Relaxed structures from a DFT study of a Si vacancy near the interface of HfSiO4 on Si(001)

They can include metastable forms and reference structures, such as a clean host or a free molecule. Learned potentials proposed many of the starting structures, and made any amorphous part.

A periodic cell (H4Hf19O88Si122, charge -1, net moment 1 μB), relaxed in r2SCAN:
233
Lattice="10.8885 0 0 0 10.8885 0 -1.2979 0.0441 32.6726" pbc="T T T"
O 9.245 1.403 0.146
O 1.202 3.913 0.073
O 3.585 6.791 0.076
Si 4.821 5.75 0.443
Si 0.25 5.202 0.464
Si 5.623 10.22 0.453
Si 8.105 2.476 0.64
Si 7.428 8.623 0.634
Si 10.349 0.321 0.696
Si 2.546 7.903 0.731
Si 2.276 2.859 0.758
Si 9.327 4.155 1.746
Si 6.48 1.213 1.774
Si 6.448 6.845 1.805
Si 3.843 4.123 1.911
Si 3.842 9.5 1.867
Si 9.188 9.542 1.89
Si 1.04 1.384 2.055
Si 1.102 6.703 2.069
Si 7.885 5.46 3.104
Si 5.188 2.657 3.163
Si 10.554 8.145 3.236
Si 2.464 10.856 3.245
Si 10.578 2.815 3.306
Si 5.123 8.117 3.299
Si 7.854 10.885 3.291
Si 2.502 5.398 3.394
Si 6.559 4.055 4.516
Si 3.805 1.354 4.593
Si 9.222 1.392 4.621
Si 9.189 6.787 4.582
Si 1.078 9.493 4.588
Si 6.501 9.502 4.638
Si 1.08 4.07 4.702
Si 3.821 6.786 4.715
Si 10.61 10.886 5.942
Si 2.442 2.675 6.005
Si 7.872 2.738 5.973
Si 5.211 5.384 5.972
Si 10.575 5.458 5.979
Si 7.862 8.135 5.987
Si 2.424 8.161 6.002
Si 5.144 10.881 5.98
Si 6.515 1.361 7.326
Si 3.823 4.039 7.342
Si 1.059 6.8 7.341
Si 9.251 9.514 7.312
Si 1.075 1.319 7.364
Si 9.233 4.084 7.352
Si 6.524 6.766 7.368
Si 3.787 9.522 7.361
Si -0.289 2.71 8.702
Si 5.165 2.68 8.727
Si 2.445 5.428 8.668
Si 7.883 5.425 8.742
Si 5.146 8.142 8.715
Si -0.282 8.165 8.695
Si 2.431 10.858 8.747
Si 7.876 10.871 8.666
Si 9.213 1.34 10.043
Si 1.102 4.075 10.044
Si 3.818 1.311 10.106
Si 6.496 4.066 10.095
Si 3.771 6.781 10.075
Si 9.259 6.812 10.063
Si 1.075 9.481 10.103
Si 6.531 9.518 10.061
Si 7.839 2.666 11.431
Si 2.5 2.75 11.409
Si -0.241 5.466 11.396
Si 7.903 8.175 11.42
Si -0.312 10.869 11.398
Si 5.128 5.438 11.452
Si 2.408 8.093 11.491
Si 5.161 10.805 11.495
Si 1.119 1.336 12.656
Si 9.272 4.059 12.659
Si 6.534 6.817 12.76
Si 9.232 9.546 12.819
Si 6.468 1.336 12.865
Si 3.748 4.143 12.869
Si 1.11 6.7 12.896
Si 3.836 9.368 12.884
Si -0.21 2.734 13.959
Si 7.891 5.381 14.009
Si 2.457 10.883 14.039
Si 5.124 2.766 14.218
Si -0.307 8.145 14.151
Si 7.854 10.884 14.226
Si 2.607 5.578 14.37
Si 5.261 8.053 14.37
Si 9.253 1.519 15.308
Si 1.073 4.087 15.366
Si 9.072 6.842 15.414
Si 1.084 9.594 15.411
Si 3.65 1.405 15.508
Si 6.478 4.225 15.531
Si 6.559 9.569 15.724
Si 5.409 6.334 16.08
Si -0.501 5.321 16.549
Si -0.185 0.256 16.624
Si 8.263 3.083 16.803
Si 2.781 8.59 16.806
Si 4.901 10.857 16.844
Si 1.973 2.495 16.861
Si 7.305 7.592 16.858
O 9.335 4.255 17.245
H 4.405 6.289 17.182
O 0.874 1.311 17.391
O 3.833 9.743 17.604
H 9.941 10.392 17.649
O 0.305 6.197 17.664
O 5.353 0.907 18.121
O 8.127 2.147 18.109
O 2.112 8.213 18.269
O 2.357 3.021 18.353
O 7.579 7.451 18.481
Hf 0.581 7.202 19.271
O 3.139 0.699 19.645
Si 4.77 1.053 19.613
O 9.889 8.59 19.744
O -0.352 0.498 19.827
Hf 3.188 9.454 19.834
Hf 8.81 1.779 19.935
Hf 1.501 2.135 19.942
O 9.806 5.919 20.01
O -0.146 3.289 20.133
O 4.147 7.781 20.116
O 4.323 5.09 20.229
O 7.505 0.419 20.291
O 5.084 2.491 20.254
O 1.929 6.294 20.313
Hf 8.226 7.301 20.332
O 1.252 9.284 20.278
O 8.301 3.685 20.473
Si -0.256 9.88 20.47
O 5.191 10.575 20.458
Si 9.703 4.424 20.72
Si 3.499 6.408 20.723
Si 4.215 3.668 20.996
O 2.676 3.214 21.071
O 7.575 9.005 21.24
Si 6.61 10.386 21.414
O 7.031 6.249 21.653
O 1.361 0.987 21.884
O 3.146 9.789 22.04
O -0.637 9.927 22.041
O 9.309 1.691 22.105
O 9.96 4.76 22.296
O 3.595 6.586 22.311
O 9.273 7.387 22.352
O 4.869 3.928 22.496
O 6.899 0.577 22.643
O 5.72 9.265 22.588
Si 2.645 0.324 22.695
O 3.816 1.38 22.911
Si 7.994 1.684 23.116
Si 9.643 6.06 23.22
Hf 7.323 8.027 23.169
Hf -0.202 0.418 23.286
Hf 6.53 5.074 23.311
Hf 4.102 8.222 23.292
O 7.28 3.112 23.371
O 5.717 6.987 23.882
O 8.232 5.903 24.05
O 2.058 8.007 24.011
O 1.836 0.032 24.089
Hf 4.586 2.695 24.177
O 0.02 6.204 24.195
O 8.882 1.008 24.346
O 7.827 9.146 24.655
Si 1.328 6.833 24.881
O -0.246 10.035 24.937
O 5.668 1.306 25.011
O 5.617 4.405 25.174
O 2.424 5.677 25.218
O 3.958 9.213 25.159
O 3.023 3.13 25.314
Hf 1.732 9.451 25.7
Hf 8.853 10.328 25.779
Si 2.527 4.394 26.201
O 0.956 7.699 26.199
Si 5.901 1.097 26.572
Si 4.517 9.264 26.684
O 7.438 0.682 26.916
O 1.069 4.264 26.932
O -1.06 1.179 26.953
O 5.642 8.157 27.058
O 5.058 10.725 27.075
Hf 5.707 4.421 27.203
O 1.205 10.635 27.207
O 5.614 2.492 27.302
O 3.583 4.611 27.446
O 8.981 9.18 27.397
O 3.157 9.1 27.529
O 7.626 4.704 27.736
Si 0.204 0.771 27.819
O 1.129 2.007 28.402
O 5.191 6.135 28.647
Si 5.799 7.644 28.614
Hf 8.404 1.085 28.674
Hf 0.6 4.086 28.779
O 9.569 3.196 28.89
Si 8.476 8.884 28.894
Si 8.644 4.587 28.987
O 7.386 7.671 28.98
O 3.538 0.835 29.069
O -0.926 5.6 29.059
O -0.59 0.286 29.182
O 7.839 10.255 29.465
Si 2.308 1.685 29.583
O 5.247 3.795 29.558
O 1.617 5.706 29.642
O 4.912 8.559 29.588
Hf 3.682 5.034 29.702
Hf 3.348 9.764 29.666
O 7.172 2.063 29.782
O -1.087 8.493 29.816
O 2.407 3.299 29.896
O 1.615 8.762 29.928
O 7.722 4.539 30.332
Si 6.548 3.385 30.435
Hf 0.174 7 30.405
O 1.572 0.658 30.611
Hf 0.193 10.086 30.742
O 3.973 5.372 31.593
O 3.842 10.238 31.572
O -0.946 6.074 31.727
H 6.553 8.262 31.937
O 6.119 3.17 31.97
O -1.046 10.77 32.048
O 0.402 8.406 32.062
H 1.68 2.199 32.338

A periodic cell (H4Hf19O88Si122, net moment 2 μB), relaxed in r2SCAN:
233
Lattice="10.8885 0 0 0 10.8885 0 -1.2979 0.0441 32.6726" pbc="T T T"
O 9.239 1.393 0.148
O 1.194 3.905 0.078
O 3.584 6.782 0.083
Si 4.82 5.741 0.443
Si 0.246 5.198 0.461
Si 5.619 10.21 0.457
Si 8.1 2.469 0.637
Si 7.423 8.612 0.636
Si 10.347 0.313 0.691
Si 2.544 7.897 0.73
Si 2.269 2.851 0.758
Si 9.322 4.148 1.744
Si 6.475 1.206 1.772
Si 6.443 6.834 1.807
Si 3.838 4.116 1.91
Si 3.837 9.489 1.874
Si 9.184 9.535 1.887
Si 1.033 1.376 2.056
Si 1.097 6.699 2.068
Si 7.876 5.448 3.104
Si 5.18 2.648 3.161
Si 10.547 8.138 3.233
Si 2.454 10.846 3.245
Si 10.569 2.806 3.304
Si 5.117 8.101 3.301
Si 7.848 10.876 3.288
Si 2.495 5.392 3.391
Si 6.549 4.044 4.517
Si 3.796 1.345 4.59
Si 9.213 1.384 4.621
Si 9.179 6.781 4.577
Si 1.066 9.486 4.589
Si 6.494 9.491 4.632
Si 1.074 4.064 4.697
Si 3.812 6.773 4.721
Si 10.596 10.877 5.946
Si 2.432 2.667 6
Si 7.86 2.725 5.974
Si 5.197 5.364 5.978
Si 10.565 5.452 5.968
Si 7.852 8.127 5.984
Si 2.415 8.156 6.001
Si 5.134 10.867 5.969
Si 6.505 1.335 7.32
Si 9.226 4.08 7.341
Si 1.045 6.793 7.331
Si 9.233 9.508 7.317
Si 1.064 1.317 7.36
Si 3.813 4.009 7.354
Si 6.506 6.76 7.36
Si 3.775 9.523 7.36
Si 5.153 2.625 8.736
Si -0.306 2.703 8.696
Si 2.427 5.417 8.651
Si 7.867 5.417 8.723
Si 5.133 8.142 8.711
Si -0.29 8.163 8.689
Si 2.422 10.865 8.747
Si 7.853 10.858 8.681
Si 9.196 1.338 10.043
Si 1.091 4.066 10.031
Si 3.744 6.779 10.048
Si 9.23 6.817 10.038
Si 6.501 4.026 10.06
Si 1.058 9.5 10.091
Si 6.503 9.505 10.087
Si 3.816 1.259 10.159
Si 7.822 2.65 11.445
Si 2.484 2.742 11.408
Si -0.302 5.441 11.351
Si 5.127 5.419 11.369
Si 7.883 8.166 11.431
Si -0.329 10.88 11.399
Si 2.396 8.112 11.465
Si 5.131 10.712 11.601
Si 1.113 1.34 12.661
Si 9.248 4.064 12.668
Si 6.518 6.738 12.677
Si 3.8 4.137 12.817
Si 0.987 6.78 12.786
Si 9.207 9.561 12.817
Si 6.437 1.33 12.886
Si 3.778 9.222 13.044
Si -0.162 2.797 13.962
Si 7.852 5.389 14.023
Si 2.497 5.608 14.144
Si 2.418 10.874 14.066
Si 7.865 0.03 14.23
Si 5.121 2.787 14.246
Si -0.332 8.195 14.162
Si 3.907 7.42 14.973
Si 9.269 1.583 15.289
Si 1.11 4.152 15.426
Si 9.056 6.861 15.386
Si 3.642 1.408 15.495
Si 1.028 9.642 15.477
Si 6.506 4.21 15.576
Si 6.768 9.781 15.986
Si 5.52 6.26 16.301
Si -0.23 0.323 16.635
Si -0.518 5.37 16.552
Si 2.757 8.658 16.748
Si 8.283 3.089 16.809
Si 4.92 0.027 16.861
Si 2.01 2.509 16.89
Si 7.35 7.646 16.861
O 9.351 4.275 17.235
O 0.857 1.372 17.36
H 4.702 6.093 17.544
O 3.854 9.754 17.538
O 0.287 6.271 17.631
H 9.865 10.502 17.666
O 5.306 0.986 18.135
O 8.164 2.14 18.1
O 2.216 8.131 18.205
O 2.4 3.013 18.377
O 7.615 7.478 18.474
Hf 0.623 7.233 19.262
Si 4.766 1.078 19.645
O 3.144 0.701 19.668
O 9.919 8.602 19.735
O -0.314 0.512 19.822
Hf 3.245 9.452 19.837
Hf 8.837 1.781 19.942
Hf 1.523 2.151 19.992
O 9.846 5.933 19.997
O -0.115 3.305 20.131
O 4.193 7.781 20.124
O 4.35 5.094 20.242
O 1.288 9.283 20.184
O 7.524 0.424 20.28
O 5.098 2.5 20.299
O 1.959 6.31 20.301
Hf 8.257 7.306 20.344
O 8.332 3.694 20.449
O 5.212 10.578 20.441
Si -0.216 9.889 20.452
Si 9.728 4.44 20.712
Si 3.527 6.413 20.729
Si 4.236 3.685 21.03
O 2.693 3.242 21.104
O 7.605 9.014 21.239
Si 6.634 10.392 21.413
O 7.063 6.252 21.649
O 1.389 0.999 21.886
O 3.156 9.788 22.016
O -0.562 9.917 22.027
O 9.336 1.682 22.091
O 9.971 4.77 22.289
O 3.606 6.593 22.315
O 9.299 7.397 22.34
O 4.889 3.943 22.524
O 6.922 0.589 22.634
O 5.739 9.273 22.577
Si 2.672 0.324 22.693
O 3.844 1.379 22.906
Si 8.025 1.688 23.11
Si 9.668 6.072 23.215
Hf 7.345 8.033 23.169
Hf -0.173 0.409 23.294
Hf 6.562 5.069 23.33
Hf 4.129 8.222 23.299
O 7.333 3.127 23.359
O 5.737 6.993 23.878
O 8.258 5.93 24.05
O 2.088 8.01 24.015
O 1.861 10.915 24.082
Hf 4.585 2.701 24.196
O 0.049 6.212 24.18
O 8.912 1.009 24.337
O 7.847 9.161 24.643
Si 1.353 6.835 24.879
O -0.224 10.035 24.936
O 5.683 1.314 25.008
O 5.639 4.401 25.174
O 2.442 5.674 25.218
O 3.985 9.22 25.157
O 3.023 3.126 25.326
Hf 1.757 9.449 25.709
Hf 8.874 10.332 25.784
Si 2.532 4.396 26.209
O 0.976 7.699 26.197
Si 5.918 1.101 26.571
Si 4.54 9.267 26.685
O 7.457 0.692 26.908
O -1.044 1.177 26.949
O 1.074 4.272 26.936
O 5.657 8.154 27.059
O 5.08 10.726 27.077
Hf 5.717 4.422 27.214
O 1.217 10.633 27.209
O 5.622 2.494 27.3
O 8.989 9.177 27.392
O 3.592 4.612 27.45
O 3.173 9.104 27.521
O 7.634 4.703 27.744
Si 0.218 0.772 27.819
O 1.143 2.008 28.401
Si 5.809 7.644 28.618
Hf 8.416 1.09 28.674
O 5.199 6.136 28.652
Hf 0.608 4.085 28.783
O 9.577 3.194 28.894
Si 8.485 8.884 28.891
Si 8.652 4.585 28.996
O 7.396 7.671 28.984
O 3.549 0.833 29.072
O -0.918 5.598 29.066
O -0.58 0.289 29.181
O 7.849 10.257 29.458
Si 2.32 1.685 29.584
O 5.256 3.797 29.554
O 1.624 5.706 29.646
O 4.92 8.562 29.587
Hf 3.688 5.034 29.704
Hf 3.355 9.763 29.665
O 7.178 2.061 29.782
O -1.078 8.495 29.813
O 2.417 3.298 29.9
O 1.621 8.761 29.926
O 7.73 4.534 30.34
Si 6.553 3.382 30.435
Hf 0.178 6.999 30.403
O 1.58 0.658 30.61
Hf 0.201 10.086 30.739
O 3.978 5.366 31.598
O 3.839 10.228 31.578
O -0.944 6.074 31.73
H 6.546 8.248 31.939
O 6.117 3.163 31.969
O -1.042 10.766 32.047
O 0.408 8.405 32.062
H 1.673 2.189 32.34

A periodic cell (H4Hf19O88Si122, charge +2), relaxed in r2SCAN:
233
Lattice="10.8885 0 0 0 10.8885 0 -1.2979 0.0441 32.6726" pbc="T T T"
O 9.203 1.364 0.137
O 1.145 3.876 0.058
O 3.555 6.754 0.091
Si 0.218 5.186 0.419
Si 4.795 5.717 0.427
Si 5.597 10.182 0.436
Si 8.07 2.447 0.613
Si 7.39 8.57 0.599
Si 10.318 0.287 0.664
Si 2.224 2.818 0.717
Si 2.516 7.877 0.711
Si 6.445 1.176 1.742
Si 9.294 4.127 1.715
Si 6.41 6.806 1.789
Si 9.15 9.496 1.844
Si 3.802 4.075 1.867
Si 3.808 9.463 1.851
Si 0.996 1.351 2.036
Si 1.063 6.671 2.043
Si 5.139 2.606 3.12
Si 7.834 5.409 3.074
Si 10.502 8.1 3.195
Si 2.411 10.807 3.212
Si 7.811 10.838 3.244
Si 10.525 2.781 3.272
Si 2.455 5.347 3.345
Si 5.067 8.067 3.27
Si 3.77 1.291 4.543
Si 6.517 3.987 4.471
Si 9.15 6.727 4.535
Si 1.032 9.431 4.544
Si 9.185 1.33 4.568
Si 6.466 9.434 4.575
Si 1.05 4.014 4.653
Si 3.776 6.718 4.676
Si 2.398 2.611 5.949
Si 7.824 2.665 5.93
Si 5.16 5.311 5.928
Si 10.528 5.395 5.927
Si 7.806 8.074 5.934
Si 5.097 10.803 5.92
Si 10.556 10.821 5.898
Si 2.36 8.088 5.96
Si 9.197 9.436 7.247
Si 1.041 1.247 7.289
Si 6.493 1.239 7.255
Si 3.787 3.946 7.285
Si 9.215 3.994 7.284
Si 1 6.722 7.297
Si 6.491 6.68 7.299
Si 3.755 9.43 7.29
Si 5.125 2.554 8.642
Si 2.387 5.336 8.606
Si 10.505 8.082 8.649
Si 7.839 10.779 8.645
Si -0.328 2.617 8.653
Si 7.851 5.338 8.664
Si 5.11 8.055 8.657
Si 2.378 10.776 8.664
Si 6.522 3.892 9.949
Si 3.805 1.167 10.018
Si 9.2 1.241 10.009
Si 1.067 3.97 9.984
Si 3.73 6.678 9.977
Si 9.172 6.718 10.032
Si 0.985 9.426 9.984
Si 6.511 9.386 10.015
Si 5.126 5.245 11.236
Si 2.456 2.593 11.318
Si -0.326 5.346 11.332
Si 2.318 8.058 11.319
Si 7.831 2.573 11.403
Si 5.137 10.677 11.436
Si -0.363 10.77 11.397
Si 7.8 8.039 11.471
Si 1.116 1.228 12.634
Si 3.832 3.931 12.67
Si 9.224 3.99 12.677
Si 6.373 6.557 12.681
Si 1.004 6.692 12.708
Si 3.745 9.249 12.739
Si 6.459 1.208 12.785
Si 9.195 9.415 12.83
Si -0.116 2.747 13.944
Si 2.655 5.532 13.925
Si 4.491 7.285 13.942
Si 2.479 10.788 14.028
Si 7.8 5.295 14.069
Si 5.165 2.637 14.166
Si -0.287 8.063 14.191
Si 7.84 10.82 14.202
Si 9.413 1.345 15.226
Si 1.218 4.171 15.345
Si 8.989 6.792 15.41
Si 1.288 9.392 15.444
Si 3.689 1.349 15.461
Si 6.629 3.885 15.57
Si 5.182 7.887 16.028
Si 6.685 9.816 16.051
H 5.764 4.729 16.448
Si -0.04 0.088 16.558
Si -0.463 5.333 16.559
Si 8.474 2.856 16.762
Si 2.029 2.478 16.86
Si 4.961 0.173 17.032
Si 7.365 7.762 16.977
Si 3.098 8.688 16.965
O 9.493 4.111 17.121
O 0.938 1.272 17.164
O 0.297 6.248 17.642
H 10.097 10.311 17.647
O 3.842 10.003 17.8
O 8.319 2.002 18.095
O 5.327 1.208 18.233
O 2.298 8.122 18.246
O 2.33 2.975 18.358
O 7.599 7.417 18.535
Hf 0.677 7.269 19.268
O -0.256 0.551 19.833
O 3.2 0.843 19.827
Si 4.816 1.208 19.766
O 9.968 8.631 19.754
Hf 8.902 1.797 19.997
O 9.892 5.973 20.026
Hf 3.301 9.582 20.015
Hf 1.585 2.251 20.123
O -0.07 3.362 20.196
O 4.22 7.88 20.186
O 1.334 9.332 20.201
O 7.579 0.453 20.326
O 4.419 5.2 20.288
O 1.996 6.357 20.325
O 5.18 2.616 20.423
O 8.37 3.724 20.417
Hf 8.304 7.329 20.42
Si -0.174 9.929 20.472
O 5.262 10.674 20.502
Si 9.747 4.483 20.744
Si 3.56 6.498 20.771
Si 4.306 3.812 21.112
O 2.752 3.389 21.153
O 7.644 9.05 21.278
Si 6.685 10.437 21.466
O 7.116 6.284 21.701
O 1.418 1.092 21.963
O -0.512 9.973 22.046
O 9.373 1.732 22.13
O 3.184 9.885 22.108
O 9.943 4.809 22.326
O 3.61 6.665 22.356
O 9.343 7.448 22.373
O 4.922 4.058 22.612
O 5.772 9.318 22.606
O 6.964 0.637 22.679
Si 2.701 0.426 22.784
O 3.875 1.48 22.942
Si 8.063 1.739 23.154
Hf 7.382 8.081 23.217
Hf -0.148 0.452 23.343
Si 9.702 6.122 23.255
O 7.375 3.18 23.4
Hf 6.617 5.117 23.411
Hf 4.175 8.267 23.36
O 5.77 7.043 23.923
O 8.302 6.018 24.112
O 2.124 8.066 24.06
O 1.885 0.114 24.16
O 0.103 6.24 24.189
Hf 4.62 2.772 24.261
O 8.951 1.061 24.376
O 7.854 9.232 24.671
Si 1.389 6.878 24.908
O 5.698 1.347 25.034
O -0.201 10.066 24.967
O 5.678 4.454 25.225
O 4.016 9.283 25.184
O 2.481 5.721 25.252
O 3.041 3.167 25.366
Hf 1.775 9.483 25.751
Hf 8.897 10.379 25.82
Si 2.54 4.439 26.237
O 0.992 7.732 26.227
Si 5.932 1.137 26.597
Si 4.572 9.306 26.708
O 7.475 0.739 26.93
O 1.075 4.31 26.946
O -1.025 1.207 26.971
O 5.676 8.182 27.081
O 5.109 10.759 27.116
O 5.62 2.53 27.318
Hf 5.731 4.459 27.263
O 1.212 10.617 27.288
O 8.985 9.208 27.413
O 3.59 4.646 27.488
O 3.196 9.132 27.533
Si 0.225 0.795 27.85
O 7.644 4.728 27.779
O 1.16 2.033 28.404
Si 5.814 7.677 28.642
Hf 8.42 1.124 28.698
O 5.202 6.17 28.678
Hf 0.613 4.1 28.789
O 9.584 3.216 28.926
Si 8.478 8.917 28.91
Si 8.66 4.606 29.028
O 7.397 7.7 29.019
O 3.574 0.861 29.08
O -0.913 5.622 29.076
O -0.582 0.335 29.215
O 7.851 10.29 29.483
Si 2.339 1.707 29.584
O 5.262 3.831 29.555
O 4.918 8.597 29.603
Hf 3.342 9.785 29.641
Hf 3.682 5.06 29.695
O 1.627 5.724 29.651
O 7.175 2.085 29.803
O -1.076 8.523 29.817
O 2.422 3.317 29.918
O 1.614 8.758 29.926
Si 6.548 3.409 30.442
O 7.735 4.553 30.374
Hf 0.174 7.015 30.377
O 1.601 0.655 30.593
Hf 0.21 10.093 30.725
O 3.983 5.366 31.601
O 3.813 10.228 31.574
O -0.954 6.081 31.717
H 6.511 8.192 31.909
O 6.088 3.174 31.971
O -1.039 10.758 32.047
O 0.392 8.404 32.058
H 1.61 2.144 32.3

A periodic cell (H4Hf19O88Si122), relaxed in r2SCAN:
233
Lattice="10.8885 0 0 0 10.8885 0 -1.2979 0.0441 32.6726" pbc="T T T"
O 1.174 3.862 0.045
O 9.219 1.346 0.122
O 3.565 6.737 0.07
Si 0.235 5.159 0.438
Si 4.806 5.703 0.441
Si 5.615 10.172 0.446
Si 8.088 2.425 0.621
Si 7.404 8.557 0.613
Si 10.33 0.271 0.67
Si 2.246 2.805 0.727
Si 2.535 7.859 0.722
Si 9.311 4.102 1.719
Si 6.465 1.158 1.752
Si 6.426 6.787 1.796
Si 3.821 4.06 1.879
Si 3.828 9.447 1.852
Si 9.171 9.48 1.852
Si 1.016 1.33 2.032
Si 1.084 6.65 2.046
Si 5.16 2.59 3.13
Si 7.858 5.39 3.078
Si 10.526 8.081 3.203
Si 2.434 10.792 3.216
Si 10.551 2.756 3.276
Si 5.09 8.049 3.276
Si 7.834 10.817 3.255
Si 2.479 5.332 3.357
Si 6.532 3.979 4.482
Si 9.16 6.72 4.545
Si 3.78 1.285 4.556
Si 9.199 1.322 4.582
Si 1.049 9.424 4.553
Si 6.473 9.428 4.589
Si 1.059 4.009 4.66
Si 3.786 6.713 4.688
Si 7.843 2.654 5.935
Si 5.177 5.303 5.931
Si 10.546 5.386 5.93
Si 7.821 8.063 5.938
Si 5.113 10.791 5.926
Si 10.577 10.811 5.902
Si 2.411 2.606 5.953
Si 2.378 8.079 5.97
Si 6.493 1.247 7.266
Si 1.044 1.253 7.304
Si 3.789 3.955 7.296
Si 9.218 4.003 7.296
Si 1 6.726 7.312
Si 6.491 6.685 7.313
Si 3.755 9.438 7.31
Si 9.201 9.44 7.259
Si 5.135 2.554 8.637
Si 2.393 5.339 8.61
Si 7.851 10.784 8.642
Si -0.321 2.622 8.656
Si 7.861 5.341 8.666
Si 5.116 8.056 8.661
Si 10.513 8.084 8.654
Si 2.387 10.782 8.669
Si 3.801 1.193 10.028
Si 9.194 1.26 10.021
Si 6.512 3.911 9.956
Si 1.063 3.982 9.999
Si 3.72 6.695 9.992
Si 9.168 6.729 10.048
Si 0.975 9.446 9.997
Si 6.511 9.406 10.024
Si 5.121 5.256 11.23
Si 2.463 2.604 11.317
Si -0.326 5.357 11.335
Si 2.311 8.074 11.322
Si 7.828 2.59 11.402
Si 5.14 10.691 11.427
Si -0.361 10.791 11.4
Si 7.799 8.054 11.469
Si 1.11 1.26 12.648
Si 3.824 3.957 12.676
Si 9.219 4.005 12.69
Si 6.359 6.572 12.684
Si 0.994 6.713 12.721
Si 3.735 9.279 12.742
Si 6.449 1.229 12.793
Si 9.189 9.441 12.837
Si -0.116 2.765 13.937
Si 2.651 5.553 13.924
Si 4.476 7.306 13.928
Si 2.479 10.802 14.022
Si 7.787 5.314 14.054
Si 5.157 2.657 14.161
Si -0.305 8.082 14.194
Si 7.842 10.848 14.203
Si 9.412 1.378 15.239
Si 1.2 4.202 15.363
Si 8.968 6.808 15.422
Si 3.676 1.373 15.47
Si 1.277 9.418 15.452
Si 6.622 3.908 15.567
Si 5.174 7.931 16.009
Si 6.684 9.842 16.058
H 5.752 4.765 16.43
Si -0.479 5.36 16.538
Si -0.035 0.122 16.566
Si 2.03 2.505 16.843
Si 8.469 2.894 16.754
Si 3.1 8.713 16.95
Si 4.957 0.194 17.011
Si 7.352 7.784 16.96
O 0.934 1.302 17.218
O 9.495 4.136 17.152
O 0.286 6.282 17.64
H 10.093 10.342 17.648
O 3.837 10.027 17.809
O 8.302 2.041 18.1
O 5.315 1.223 18.232
O 2.338 8.153 18.28
O 2.345 2.998 18.357
O 7.58 7.432 18.533
Hf 0.673 7.287 19.246
O -0.27 0.565 19.837
O 3.186 0.837 19.834
Si 4.801 1.206 19.756
O 9.955 8.639 19.751
Hf 8.888 1.817 19.977
O 9.882 5.983 20.025
Hf 3.285 9.571 19.957
Hf 1.57 2.248 20.07
O -0.088 3.365 20.186
O 1.319 9.35 20.198
O 7.576 0.461 20.322
O 4.391 5.199 20.3
O 1.972 6.363 20.328
O 4.207 7.883 20.263
O 5.159 2.61 20.43
O 8.355 3.738 20.435
Hf 8.294 7.336 20.391
Si -0.189 9.941 20.464
O 5.255 10.672 20.49
Si 9.74 4.492 20.737
Si 3.527 6.49 20.796
O 2.724 3.375 21.145
Si 4.275 3.802 21.11
O 7.633 9.053 21.266
Si 6.676 10.441 21.449
O 7.106 6.288 21.694
O 1.402 1.095 21.958
O -0.531 9.977 22.04
O 9.365 1.741 22.134
O 3.172 9.884 22.094
O 9.947 4.816 22.321
O 3.568 6.627 22.387
O 9.328 7.453 22.379
O 4.901 4.051 22.61
O 5.765 9.323 22.599
O 6.956 0.634 22.672
Si 2.688 0.423 22.764
O 3.863 1.477 22.945
Si 8.051 1.739 23.148
Hf 7.365 8.084 23.199
Hf -0.157 0.459 23.327
Si 9.687 6.124 23.251
Hf 4.148 8.272 23.319
O 7.348 3.173 23.398
Hf 6.599 5.125 23.39
O 5.753 7.042 23.896
O 2.102 8.065 24.049
O 1.88 0.109 24.149
O 8.288 6.001 24.106
O 0.084 6.24 24.195
Hf 4.625 2.764 24.254
O 8.935 1.059 24.375
O 7.85 9.217 24.67
Si 1.374 6.878 24.904
O 5.702 1.334 25.026
O -0.207 10.068 24.956
O 5.674 4.453 25.225
O 4.015 9.259 25.164
O 2.464 5.721 25.254
O 3.043 3.169 25.358
Hf 1.776 9.483 25.736
Hf 8.895 10.372 25.808
Si 2.541 4.436 26.235
O 0.982 7.736 26.221
Si 5.932 1.121 26.59
Si 4.568 9.283 26.692
O 7.476 0.733 26.931
O -1.024 1.197 26.973
O 1.079 4.296 26.951
O 5.67 8.155 27.063
O 5.118 10.733 27.097
O 5.605 2.513 27.306
Hf 5.73 4.444 27.261
O 1.22 10.624 27.265
O 8.996 9.205 27.407
O 3.594 4.644 27.482
O 3.193 9.123 27.517
Si 0.229 0.783 27.849
O 7.649 4.703 27.773
O 1.161 2.021 28.409
Si 5.821 7.661 28.628
Hf 8.427 1.101 28.699
O 5.213 6.154 28.677
Hf 0.617 4.088 28.796
O 9.588 3.194 28.928
Si 8.493 8.899 28.904
Si 8.663 4.584 29.025
O 7.408 7.684 28.992
O 3.579 0.852 29.069
O -0.911 5.599 29.074
O -0.572 0.309 29.209
O 7.857 10.267 29.48
Si 2.345 1.693 29.584
O 5.266 3.814 29.552
O 4.931 8.589 29.584
Hf 3.689 5.047 29.71
O 1.631 5.707 29.656
Hf 3.357 9.778 29.658
O 7.172 2.069 29.783
O -1.065 8.5 29.813
O 2.43 3.303 29.914
O 1.634 8.75 29.927
Si 6.55 3.387 30.444
O 7.735 4.533 30.367
Hf 0.18 6.994 30.406
O 1.612 0.637 30.589
Hf 0.221 10.074 30.736
O 3.991 5.348 31.602
O 3.839 10.219 31.569
O -0.946 6.053 31.719
H 6.517 8.184 31.916
O 6.098 3.143 31.968
O -1.038 10.741 32.035
O 0.404 8.386 32.058
H 1.644 2.14 32.309
